Calculated properties

When the 10 non-hydroxyl O atoms (those within 4 Å of the defect) at interstitial H (charge -1; as a hydroxyl; nearest metals Zn at 2.2 Å, Zn at 2.3 Å, Zn at 2.3 Å, Zn at 2.4 Å and Zn at 2.5 Å) in amorphous Ga-Zn oxide (Ga:Zn = 1:5) is calculated with r2SCAN meta-GGA (remark: not checked against measurements; a learned potential made the glass; it may ionize in a larger cell; metals trap two of the electrons, and in HSE06 such forms are almost never as stable as charge +1; without the cell's charged background, about 0.2 eV higher per unit of positive charge), the mean initial-state ΔE_B(O 1s) relative to the same atoms with no defect is 0.00 eV.
We ran r2SCAN meta-GGA on the 24 non-hydroxyl O atoms (those within 4 Å of the defect) at an O vacancy holding two H (charge +2; as one H on metal and a hydroxyl; the missing O was bonded to 3 Ga; nearest metals Ga at 1.7 Å, Ga at 2.1 Å, Ga at 2.9 Å, Ga at 3.3 Å and Ga at 3.4 Å) in amorphous Ga₂O₃ (remark: not checked against measurements; a learned potential made the glass; without the cell's charged background, about 0.2 eV higher per unit of positive charge) and found that its mean initial-state ΔE_B(O 1s) relative to the same atoms with no defect is 0.16 eV.
We ran r2SCAN meta-GGA on the 11 O atoms (those within 4 Å of the defect) at interstitial H (charge -1; as H on metal; nearest metals Zn at 1.6 Å, Zn at 2.2 Å, Zn at 2.4 Å, Zn at 2.8 Å and Ga at 2.8 Å) in amorphous gallium-zinc oxide (1:1 Ga:Zn) (remark: not checked against measurements; a learned potential made the glass; usually not the lowest form at this charge; includes a lasting rearrangement of the glass; without the cell's charged background, about 0.2 eV higher per unit of positive charge) and found that its mean initial-state ΔE_B(O 1s) relative to the same atoms with no defect is 0.00 eV.
We ran r2SCAN meta-GGA on the 12 O atoms (those within 4 Å of the defect) at an O vacancy (charge +2; the missing O was bonded to 1 Ga and 3 Zn; nearest metals Ga at 2.0 Å, Zn at 2.1 Å, Zn at 2.7 Å, Zn at 2.8 Å and Ga at 3.4 Å) in amorphous oxide with a metal composition of In:Ga:Zn = 1:3:6 (remark: not checked against measurements; a learned potential made the glass; without the cell's charged background, about 0.2 eV higher per unit of positive charge) and found that its mean initial-state ΔE_B(O 1s) relative to the same atoms with no defect is 0.17 eV.
When the 9 non-hydroxyl O atoms (those within 4 Å of the defect) at interstitial H (charge -1; as a hydroxyl; nearest metals Zn at 2.5 Å, Zn at 2.6 Å, In at 2.8 Å, Ga at 2.9 Å and Zn at 3.1 Å) in a-InGaZnO₄ at a low density of 5.24 g/cm³ is calculated with r2SCAN meta-GGA (remark: not checked against measurements; a learned potential made the glass; the structure isn't a minimum in HSE06; metals trap two of the electrons, and in HSE06 such forms are almost never as stable as charge +1; without the cell's charged background, about 0.2 eV higher per unit of positive charge), the mean initial-state ΔE_B(O 1s) relative to the same atoms with no defect is -0.11 eV.
We ran r2SCAN meta-GGA on the 13 O atoms (those within 4 Å of the defect) at an O vacancy (charge +2; the missing O was bonded to 1 In and 2 Ga; nearest metals In at 1.9 Å, Ga at 2.5 Å, Ga at 2.6 Å, Ga at 3.0 Å and Ga at 3.3 Å) in amorphous In-Ga-Zn oxide (In:Ga:Zn = 2:3:1) (remark: not checked against measurements; a learned potential made the glass; without the cell's charged background, about 0.2 eV higher per unit of positive charge) and found that its mean initial-state ΔE_B(O 1s) relative to the same atoms with no defect is 0.23 eV.
When the 11 O atoms (those within 4 Å of the defect) at an O vacancy (charge +2; the missing O was bonded to 1 In, 1 Ga and 2 Zn; nearest metals Ga at 2.3 Å, Zn at 2.3 Å, Zn at 2.5 Å, In at 2.6 Å and Zn at 3.1 Å) in amorphous oxide with a metal composition of In:Ga:Zn = 3:2:1 is calculated with r2SCAN meta-GGA (remark: not checked against measurements; a learned potential made the glass; without the cell's charged background, about 0.2 eV higher per unit of positive charge), the mean initial-state ΔE_B(O 1s) relative to the same atoms with no defect is 0.23 eV.
When the 12 O atoms (those within 4 Å of the defect) at an O vacancy (charge 0; the missing O was bonded to 1 In and 2 Ga; nearest metals Ga at 1.4 Å, In at 2.0 Å, Ga at 2.7 Å, Ga at 2.9 Å and Ga at 3.3 Å) in amorphous In-Ga oxide (In:Ga = 1:5) is calculated with r2SCAN meta-GGA (remark: not checked against measurements; a learned potential made the glass), the mean initial-state ΔE_B(O 1s) relative to the same atoms with no defect is 0.07 eV.
When the 12 O atoms (those within 4 Å of the defect) at interstitial H (charge -1; as H on metal; nearest metals In at 1.9 Å, In at 1.9 Å, Ga at 2.6 Å, In at 3.2 Å and Ga at 3.3 Å) in amorphous indium-gallium oxide (2:1 In:Ga) is calculated with r2SCAN meta-GGA (remark: not checked against measurements; a learned potential made the glass; usually not the lowest form at this charge; includes a lasting rearrangement of the glass; without the cell's charged background, about 0.2 eV higher per unit of positive charge), the mean initial-state ΔE_B(O 1s) relative to the same atoms with no defect is -0.03 eV.
When the 13 O atoms (those within 4 Å of the defect) at an O vacancy (charge +2; the missing O was bonded to 2 Ga and 1 Zn; nearest metals Ga at 2.0 Å, Ga at 2.3 Å, Ga at 2.6 Å, Zn at 2.7 Å and In at 3.4 Å) in amorphous oxide with a metal composition of In:Ga:Zn = 1:4:1 is calculated with r2SCAN meta-GGA (remark: not checked against measurements; a learned potential made the glass; includes a lasting rearrangement of the glass; without the cell's charged background, about 0.2 eV higher per unit of positive charge), the mean initial-state ΔE_B(O 1s) relative to the same atoms with no defect is 0.27 eV.
We ran r2SCAN meta-GGA on the 14 non-hydroxyl O atoms (those within 4 Å of the defect) at interstitial H (charge +1; as a hydroxyl; nearest metals Ga at 2.4 Å, In at 2.6 Å, In at 2.6 Å, In at 2.7 Å and In at 2.9 Å) in amorphous indium-gallium oxide (1:1 In:Ga) (remark: not checked against measurements; a learned potential made the glass; without the cell's charged background, about 0.2 eV higher per unit of positive charge) and found that its mean initial-state ΔE_B(O 1s) relative to the same atoms with no defect is 0.20 eV.
We ran r2SCAN meta-GGA on the 12 non-hydroxyl O atoms (those within 4 Å of the defect) at interstitial H (charge +1; as a hydroxyl; nearest metals In at 2.6 Å, Zn at 2.6 Å, In at 2.6 Å, In at 2.7 Å and In at 3.2 Å) in amorphous indium-zinc oxide (1:1 In:Zn) (remark: not checked against measurements; a learned potential made the glass; without the cell's charged background, about 0.2 eV higher per unit of positive charge) and found that its mean initial-state ΔE_B(O 1s) relative to the same atoms with no defect is 0.07 eV.
When the 19 non-hydroxyl O atoms (those within 4 Å of the defect) at an O vacancy holding two H (charge +2; as one H on metal and a hydroxyl; the missing O was bonded to 3 In and 1 Zn; nearest metals In at 2.1 Å, In at 2.1 Å, Zn at 2.5 Å, In at 2.6 Å and Zn at 3.2 Å) in amorphous In-Ga-Zn oxide (In:Ga:Zn = 2:1:3) is calculated with r2SCAN meta-GGA (remark: not checked against measurements; a learned potential made the glass; without the cell's charged background, about 0.2 eV higher per unit of positive charge), the mean initial-state ΔE_B(O 1s) relative to the same atoms with no defect is 0.20 eV.
We ran r2SCAN meta-GGA on the 12 O atoms (those within 4 Å of the defect) at interstitial H (charge -1; as H on metal; nearest metals Zn at 1.7 Å, Ga at 1.9 Å, Zn at 2.4 Å, Ga at 2.5 Å and In at 3.4 Å) in amorphous In-Ga-Zn oxide (In:Ga:Zn = 1:2:1) (remark: not checked against measurements; a learned potential made the glass; usually not the lowest form at this charge; without the cell's charged background, about 0.2 eV higher per unit of positive charge) and found that its mean initial-state ΔE_B(O 1s) relative to the same atoms with no defect is -0.14 eV.
When the 12 O atoms (those within 4 Å of the defect) at an O vacancy (charge +2; the missing O was bonded to 3 In and 1 Ga; nearest metals In at 2.1 Å, Ga at 2.4 Å, In at 2.5 Å, In at 2.7 Å and Ga at 3.3 Å) in amorphous indium-gallium oxide (3:1 In:Ga) is calculated with r2SCAN meta-GGA (remark: not checked against measurements; a learned potential made the glass; without the cell's charged background, about 0.2 eV higher per unit of positive charge), the mean initial-state ΔE_B(O 1s) relative to the same atoms with no defect is 0.16 eV.